MoReSe2Te2 in P-6m2
functional: rev-vdW-DF2
density of states within about 0.2 eV of the Fermi level: 0.493 states/eV per atom

monoclinic TiNb₄ in #12
functional: DFT (PBEsol)
density of states within about 0.2 eV of the Fermi level: 1.466 states/eV per atom
shear modulus (Hill average): 37.53 GPa
Young's modulus (Hill average): 104.8 GPa
Poisson's ratio (Hill average): 0.396
longitudinal speed of sound in a polycrystal: 5.207 km/s
transverse speed of sound in a polycrystal: 2.158 km/s